Calculations on trigonal Al<sub>2</sub>CaGe<sub>2</sub> (P-3m1, #164) with r2SCANh yield an energy of formation of -0.49 eV/atom.
Calculations on Ta4CoC2 (P-3m1) with r²SCAN yield an energy of formation of -0.43 eV/atom.
With r²SCAN, we obtain for hexagonal Pd<sub>6</sub>TaHf (P6<sub>3</sub>/mmc, #194) an energy of formation of -0.65 eV/atom.
Calculations on monoclinic Ir<sub>2</sub>Mn (Cm, #8) with r²SCAN yield an energy of formation of -0.28 eV/atom.
With r²SCAN, we obtain for tetragonal Cu<sub>2</sub>CaSi<sub>2</sub> (I4/mmm, #139) an energy of formation of -0.43 eV/atom.
Calculations on rhombohedral Ba<sub>3</sub>P<sub>2</sub>O<sub>6</sub> (R-3m, #166) (no spin) with r²SCAN yield an energy of formation of -2.79 eV/atom.
Calculations on trigonal Sc<sub>2</sub>Te<sub>3</sub> (P-3m1, #164) with r2SCAN+rVV10 yield an energy of formation of -1.38 eV/atom.
Calculations on SrTi(PO4)2 (C2/c) with r²SCAN yield an energy of formation of -2.96 eV/atom.
Calculations on triclinic RuAg<sub>24</sub>Sb<sub>7</sub>O<sub>32</sub> (P1, #1) with r²SCAN yield an energy of formation of -0.74 eV/atom.
With r2SCAN+rVV10, we obtain for HgCN2 (P21/c) an energy of formation of 0.41 eV/atom. In the lab, HgCN2 (phase not stated) shows a formation enthalpy of 276 kJ/mol (298 K).
With HSE06, we obtain for NdGaO3 (Pnma) an energy of formation of -2.76 eV/atom.
With r2SCAN+rVV10, we obtain for tetragonal SnHg<sub>2</sub>SiP<sub>4</sub> (I-4, #82) an energy of formation of -0.06 eV/atom.